Crystal & Space group & Functional & Adsorption energy of intact NH3 (RPBE) [eV] \\
\hline
TiNbB2 (001) surface & Amm2 & RPBE & -0.71 \\
BaSrSb3 (101) surface & Pnna & RPBE & -0.59 \\